Simulation summary

hexagonal LaAgAs [P6₃/mmc] by r2SCAN+D3(BJ) → average DOS within approximately ±0.2 eV of the Fermi level 0.865 states/eV per atom
tetragonal MoAlC [P4/nmm] by WC → average DOS within approximately ±0.2 eV of the Fermi level 0.487 states/eV per atom
hexagonal CaCuGe [P6₃/mmc] by GAM (remark: doubtful: it relaxed to a cell whose proportions differ from the given one's by over 8%) → average DOS within approximately ±0.2 eV of the Fermi level 0.431 states/eV per atom
tetragonal Ti₄VPd₃ [P4/mmm] by PBEsol → average DOS within approximately ±0.2 eV of the Fermi level 1.164 states/eV per atom, Voigt–Reuss–Hill shear modulus 41.65 GPa, Young's modulus (Voigt–Reuss–Hill average) 115.3 GPa, elastic stiffness constant C11 207.7 GPa, elastic stiffness constant C12 127.8 GPa, elastic stiffness constant C13 161.3 GPa
rhombohedral HgGeSb₂ [R3̄m], constrained to the InGeSb₂ lattice by WC → average DOS within approximately ±0.2 eV of the Fermi level 0.538 states/eV per atom, ⟨vF⟩ 9.572 10⁵ m/s
CaNiGeSi2 [I4mm] by HSE06 → average DOS within approximately ±0.2 eV of the Fermi level 0.238 states/eV per atom
orthorhombic Nb₂Cu₃ [Immm] by HSEsol → average DOS within approximately ±0.2 eV of the Fermi level 0.502 states/eV per atom
tetragonal Ti₄WCu₃ [P4/mmm] by PBEsol → average DOS within approximately ±0.2 eV of the Fermi level 1.006 states/eV per atom, spin polarization P close to the Fermi level 0.16 %, Voigt–Reuss–Hill shear modulus 53.14 GPa, Young's modulus (Voigt–Reuss–Hill average) 142.8 GPa, elastic stiffness constant C11 208.5 GPa, elastic stiffness constant C12 142.5 GPa